DFT results

Calculations on YbMn2Sb2 [P-3m1] with PBEsol (remark: not the ground state) yield a lowest q = 0 optical phonon frequency ν_opt (minus sign if imaginary) of 71.62 cm-1.
Calculations on Ga2NAs [P3m1, trigonal] ((11-20) biaxial strain, ε = +1.5%) with PBEsol yield a lowest q = 0 optical phonon frequency ν_opt (minus sign if imaginary) of 48.12 cm-1.
Calculations on Ti2InN [R-3m, rhombohedral] with PBEsol yield a lowest q = 0 optical phonon frequency ν_opt (minus sign if imaginary) of 105.3 cm-1, a basal-plane ρe-ph at room temperature of 50.04 μΩ cm, a phonon-induced electrical resistivity in the c direction at room temperature of 46.18 μΩ cm, a λ of 1.123 and a mean free path of electrons at room temperature of 4.867 nm.
Calculations on LaCoAl5 [P4/mmm] (at 6 GPa) with r2SCAN yield a lowest q = 0 optical phonon frequency ν_opt (minus sign if imaginary) of 154.6 cm-1.